First-principles data

amorphous SnZnWOx (Sn:Zn:W = 52:32:16)
functional: r2SCAN+rVV10
remark: a learned potential made the glass; this method failed its lab check; its conductivities tend to be low
Allen–Feldman thermal conductivity κAF at T = 100 K: 0.389 W/mK
Allen–Feldman thermal conductivity κAF at T = 150 K: 0.506 W/mK
Allen–Feldman thermal conductivity κAF at T = 200 K: 0.584 W/mK
Allen–Feldman thermal conductivity κAF at T = 250 K: 0.639 W/mK
Allen–Feldman thermal conductivity κAF at T = 400 K: 0.726 W/mK
Allen–Feldman thermal conductivity κAF at T = 500 K: 0.752 W/mK

amorphous Si64Al36 oxide
functional: r2SCAN+rVV10
remark: a learned potential made the glass
gravimetric density: 2.393 g/cm^3
elastic modulus (E): 79.602 GPa
average cation coordination: 4.047
average nearest-neighbor bond length: 1.673 Å
formation energy per atom: -3.000 eV atom⁻¹

amorphous La46Hf36Si18 oxide
functional: r2SCAN+rVV10
remark: a learned potential made the glass; this method failed its lab check; its conductivities tend to be low
Allen–Feldman thermal conductivity κAF at T = 100 K: 0.378 W/mK
Allen–Feldman thermal conductivity κAF at T = 150 K: 0.502 W/mK
Allen–Feldman thermal conductivity κAF at T = 200 K: 0.589 W/mK
Allen–Feldman thermal conductivity κAF at T = 250 K: 0.650 W/mK
Allen–Feldman thermal conductivity κAF at T = 400 K: 0.743 W/mK
Allen–Feldman thermal conductivity κAF at T = 500 K: 0.771 W/mK

amorphous SrTiO (atomic ratio Sr:Ti:O = 20:20:60), carbon substituting for oxygen (C(O))
functional: HSE06
remark: this method missed its lab check; a learned potential made the glass
std. dev. over sites, vertical level vs. VBM, -2 → -1: 0.26 eV

amorphous Ge–Sb–Te (40 at.% Ge, 14 at.% Sb and 46 at.% Te)
functional: r2SCAN+rVV10
remark: a learned potential made the glass; this method failed its lab check; its conductivities tend to be low
Allen–Feldman thermal conductivity κAF at T = 100 K: 0.154 W/mK
Allen–Feldman thermal conductivity κAF at T = 150 K: 0.161 W/mK
Allen–Feldman thermal conductivity κAF at T = 200 K: 0.164 W/mK
Allen–Feldman thermal conductivity κAF at T = 250 K: 0.165 W/mK
Allen–Feldman thermal conductivity κAF at T = 400 K: 0.166 W/mK
Allen–Feldman thermal conductivity κAF at T = 500 K: 0.166 W/mK

amorphous N36B35Si29 at 2.561 g/cm³
functional: r2SCAN+rVV10
remark: a learned potential made the glass; this method failed its lab check; its conductivities tend to be low
κAF at 300 K: 1.11 W/mK
thermal diffusivity at 300 K: 0.549 mm²/s

amorphous SnGeInOx (Sn:Ge:In = 43:29:28)
functional: r2SCAN+rVV10
remark: a learned potential made the glass; this method failed its lab check; its conductivities tend to be low
κAF at 300 K: 0.742 W/mK
thermal diffusivity at 300 K: 0.306 mm²/s

amorphous Ge32Sb27Te41
functional: r2SCAN+rVV10
remark: a learned potential made the glass; this method failed its lab check; its conductivities tend to be low
κAF at 300 K: 0.153 W/mK
thermal diffusivity at 300 K: 0.121 mm²/s

amorphous Ge–Te–Se (28 at.% Ge, 23 at.% Te and 49 at.% Se)
functional: r2SCAN+rVV10
remark: a learned potential made the glass
specific mass: 4.58 g/cm^3

amorphous AlSiSrOx (Al:Si:Sr = 70:22:8)
functional: r2SCAN
remark: a learned potential made the glass
εs: 7.696

amorphous Ge49Sb15S36
functional: r2SCAN+rVV10
remark: a learned potential made the glass
vibrational specific heat (harmonic, T = 500 K): 0.371 J/g·K
vibrational specific heat (harmonic, T = 600 K): 0.374 J/g·K

amorphous HfSrScOx (Hf:Sr:Sc = 60:35:5)
functional: r2SCAN+rVV10
remark: a learned potential made the glass
vibrational specific heat (harmonic, T = 500 K): 0.359 J/g·K
vibrational specific heat (harmonic, T = 600 K): 0.369 J/g·K